Simulation summary

* Y₄Al₄O₁₁ in P1, (112̄)-oriented surface: r2SCAN surface energy σ 1.5 J m-2
* A15 Mo₃Ge in Pm3̄n, (210)-oriented surface: r2SCAN surface energy σ 2.7 J m-2
* Al₅GeSe₄ in P31m, (0001)-oriented surface: r2SCAN surface energy σ 0.0 J m-2
* Zr2Co2Ga3Al7 in Pma2, (012) surface, no spin: r2SCAN surface energy σ 1.4 J m-2
* NaNi₂CoO₆ in I4₁/amd, (112)-oriented surface, no spin: r²SCAN+U+rVV10 surface energy σ 1.7 J m-2
* Sr₄Be₄Ge₁₉ in I4̄3m, (221)-oriented surface: r2SCAN (remark: may be polar) surface energy σ 1.0 J m-2
* HfIn in Cmcm, (111) surface: PBEsol surface energy σ 1.3 J m-2
* NaCaTa₂N₄ in R3̄m, (011̄8)-oriented surface: PBEsol surface energy σ 0.9 J m-2
* TaMo₅N₉ in Cm, (023)-oriented surface: r2SCAN surface energy σ 2.0 J m-2
* TiIrSi in F4̄3m, (210)-oriented surface: r2SCAN surface energy σ 1.8 J m-2
* ScHf₂Ge₄VSe₁₂ in C2, (010)-oriented surface: r²SCAN+rVV10 surface energy σ 0.5 J m-2
* La₂Ni₂S in R3̄m, (011̄5)-oriented surface, no spin: PBEsol surface energy σ 0.9 J m-2
* Ga₂Al₂C in R3̄m, (011̄2)-oriented surface: r2SCAN surface energy σ 1.0 J m-2
* Ta3Ir4Al2Sb3 in P-42m, (211) surface: r²SCAN+rVV10 (remark: may be polar) surface energy σ 2.2 J m-2
* GaS₂ in P1̄, (001)-oriented surface: r²SCAN+rVV10 surface energy σ 0.3 J m-2
* Ag₂Nb₂O₇ in R3m, (202̄5)-oriented surface: r2SCAN (remark: perhaps lowered by a distortion) surface energy σ 0.7 J m-2
* Cu₂HgSiSeS₃ in Cm, (110)-oriented surface: r2SCAN surface energy σ 0.4 J m-2
* CsAlGeO₄ in Pma2, (100)-oriented surface: r2SCAN surface energy σ 0.7 J m-2
* MgNi₃B in Pm3̄m, (111)-oriented surface: r²SCAN+rVV10 surface energy σ 2.2 J m-2
* Sc2Ru in I4/mmm, (001) surface: r2SCAN surface energy σ 0.8 J m-2
* BaTcO₃ in Pm3̄m, (110)-oriented surface: r2SCAN surface energy σ 1.5 J m-2
* delafossite AgScO₂ in R3̄m, (011̄2)-oriented surface: r2SCAN surface energy σ 0.8 J m-2
* Pd₂AlO₆ in P4₂/mnm, (210)-oriented surface: r2SCAN surface energy σ 1.5 J m-2
* wurtzite SiC, (213̄0)-oriented surface: r²SCAN+rVV10 surface energy σ 3.1 J m-2; vs experimental value: SiC (phase not stated): mean surface energy 2.8 J/m² (ceramic)